DFT results

| compound | space group | case | method | electronic DOS in a window of about ±0.2 eV centered on the Fermi energy [states/eV per atom] |
|---|---|---|---|---|
| InSb2Se | R3m | sheet, 1 layer | HSE06+D3(BJ) | 0.532 |